DFT results

compound  system  method  remark  ¹⁷O QCC (C_Q) [MHz]
amorphous In2O3  O atom (bonded to 4 In; 2.69 Å from the defect) at an O vacancy holding one H (charge +1; as H on metal; the missing O was bonded to 4 In; nearest metals In at 2.0 Å, In at 2.1 Å, In at 2.2 Å, In at 2.9 Å and In at 3.5 Å)  HSE06 on r2SCAN geometries  such values missed their lab check; a learned potential made the glass  3.19